Crystal & Symmetry & System & Functional & Remark & Result \\
\hline
gas-phase dissociative ionization e⁻ + MoCpCl(CO) → MoCpCl + CO⁺ + 2 e⁻ & - & - & CCSD(T)//ωB97X-D3(BJ) & not checked against measurements; some of this molecule's thresholds have a large triples correction & reaction threshold energy from thermochemistry at 0 K 15.33 eV \\
4H-silicon carbide & - & complex formed by vanadium substituting for Si and Mg substituting for Si, 4H polytype, charge -2, spin 1/2, on the quasi-cubic site of Si and the quasi-cubic site of Si, about C1 symmetry, nucleus: Si with 4 C at 1.82 to 1.90 Å, 3.05 Å from the atom with the most spin & DFT-HSE06 & the isotropic part lacks core polarization & ²⁹Si isotropic hyperfine coupling constant -28.6 MHz; anisotropic ²⁹Si hyperfine constant b (A∥ = a + 2b) -1.37 MHz \\
diamond cubic silicon & Fd-3m & Pt_Si-N_Si pair, total magnetic moment 0 μB for q = +1 and 1 μB for q = 0 & DD-r2SCAN & one charge is never the lowest (negative U); such values missed their lab check & luminescence band width at 0 K for capture of an electron by the defect with charge +1 0.11 eV; emission FWHM at 0 K for hole capture in charge state 0 0.12 eV \\
HfO2 & Pca21 & Sr on Hf's site next to a vacancy of O, charge +1, spin 1/2, on the O site with 3 Hf at a mean 2.10 Å, about C1 symmetry & DFT-HSE06 & this charge is never the stable one; the electron may be partly the host's own & integrated spin density summed over all Hf sites -0.03 electrons; integrated spin density summed over all O sites 1.02 electrons; integrated spin density summed over all Sr sites 0.01 electrons \\
gas-phase dissociative ionization e⁻ + Ni(MeCp)F → NiF⁺ + MeCp + 2 e⁻ & - & - & CCSD(T)//ωB97X-D3(BJ) & not checked against measurements & reaction threshold energy from thermochemistry at 0 K 13.21 eV \\
zinc-blende GaAs & F-43m & Rh on Ga's site, net spin 1 μB at charge +1 and 2 μB at charge 0 & DFT-r2SCAN & the spin is unsure & ΔQ (+1/0) 2.18 amu^½ Å; ΔR_max between charge states +1 and 0 0.10 Å \\
zincblende gallium antimonide & F-43m & H_i, charge state -1, free-carrier scattering neglected, defect concentration 1 × 10²⁰ cm⁻³ & PBEsol (partly with r2SCAN force constants) + T-matrix and Boltzmann transport & the same calculation in r2SCAN missed its lab check on dopants that give free carriers; the defect's scattering is probably a little low; from a small supercell, whose images affect the defect strongly; the host's gap nearly or wholly closes in this functional & average phonon-defect scattering rate at 0.5 THz due to force-constant changes only 0.13 ns⁻¹; average phonon-defect scattering rate at 1 THz due to force-constant changes only 5.4 ns⁻¹; average phonon-defect scattering rate at 1.5 THz due to force-constant changes only 55 ns⁻¹; average phonon-defect scattering rate at 2 THz due to force-constant changes only 46 ns⁻¹; average phonon-defect scattering rate at 3 THz due to force-constant changes only 25 ns⁻¹ \\
a-InGaO (In:Ga = 1:2) & - & O atom (bonded to 1 In and 2 Ga at 1.86 to 2.17 Å), defect-free, melt-quenched sample 7 & r2SCAN with semicore states & such values missed their lab check; a learned potential made the glass & ¹⁷O quadrupolar coupling constant C_Q 4.50 MHz \\